crystal & case & theory & remark & result \\
\hline
thermal ALD of TiSi2 on silicon-terminated TiSi2(111) (C54 structure) with TiF4 as the precursor followed by Si3H8 as the co-reactant & doses: 10 Pa for 2 s then 100 Pa for 10 s, with 5 s purges & a mean-field microkinetic model on RPBE//rev-vdW-DF2 (worse than guessing on published processes) & this model missed its lab check; some by-products' volatility is assumed; saturation is unsure, as dense layers rebuild the surface; no growth of TiSi2; that may be false, as this functional puts deposition too far uphill & net per-cycle Si growth at 100 °C 0.00 atoms/nm²; net per-cycle Ti growth at 100 °C 0.00 atoms/nm²; net per-cycle Si growth at 200 °C 0.00 atoms/nm²; net per-cycle Ti growth at 200 °C 0.00 atoms/nm²; net per-cycle Si growth at 300 °C 0.00 atoms/nm²; net per-cycle Ti growth at 300 °C 0.00 atoms/nm² \\
thermal ABC-type ALD of WSi2 (A = WOF4, B = SiHCl3, C = H2) on Si-terminated tetragonal WSi2(112) & doses: 10 Pa for 2 s then 100 Pa for 10 s then 100 Pa for 10 s, with 5 s purges & a mean-field microkinetic model on optB88-vdW//rev-vdW-DF2 (worse than guessing on published processes) & this model missed its lab check; some by-products' volatility is assumed; saturation is unsure, as dense layers rebuild the surface; no growth of WSi2, with solid SiO2 favoured; that may be false, as this functional puts deposition too far uphill; not yet steady & net per-cycle Si growth at 200 °C 0.00 atoms/nm²; net per-cycle W growth at 200 °C 0.0065 atoms/nm²; net per-cycle Si growth at 400 °C 0.00 atoms/nm²; net per-cycle W growth at 400 °C 0.018 atoms/nm² \\
TaSi2 on Si-terminated TaSi2(10-12) (thermal ALD, dosing order: CpTa(CO)4, SiH2Cl2) & doses: 10 Pa for 2 s then 100 Pa for 10 s, with 5 s purges & a mean-field microkinetic model on optB88-vdW//rev-vdW-DF2 (worse than guessing on published processes) & this model missed its lab check; the model has no sink for the precursor's carbon, so any that stays limits growth; some by-products' volatility is assumed; saturation is unsure, as dense layers rebuild the surface; no growth of TaSi2, with solid SiC favoured; that may be false, as this functional puts deposition too far uphill & net per-cycle Si growth at 400 °C 0.00 atoms/nm²; net per-cycle Ta growth at 400 °C 0.00 atoms/nm² \\